Calculated properties

polar o-phase (Pca21) Hf0.5Zr0.5O2 (111) layer between two grounded Pt (111) contacts, 6 cation planes thick, ordered alloy, fcc Pt strained to fit the film, abrupt single-domain model, polarization counted from cubic fluorite, with 1/2 N added for each outermost cation at its top interface, polarized away from the top interface | r²SCAN+rVV10 (remark: not checked against measurements) | average out-of-plane polar off-centering of cations relative to anions in the bulk 0.17 angstrom